Calculated properties

Crystal	Space group	Case	Method	Result
ScZr4Zn	Cmmm	on the lattice of ScZr4Mg	r2SCAN	DOS within ~0.2 eV of E_F 1.109 states/eV per atom
PdPtCo2Si2	P4mm	+0.75% uniaxial strain along [110]	PBEsol	DOS within ~0.2 eV of E_F 0.766 states/eV per atom; total energy per atom referenced to zero strain 0.560 meV/atom; uniaxial stress σ (positive in tension) 1.798 GPa